Compound; Method; Remark; Defect segregation energy with respect to bulk CoSi2 (negative = bound) [eV]
diffusion of the pair of substitutional Sb and a vacancy on Si sites along the Σ5 (310)[001] symmetric tilt grain boundary in fluorite CoSi2; RPBE; not checked against measurements; -2.02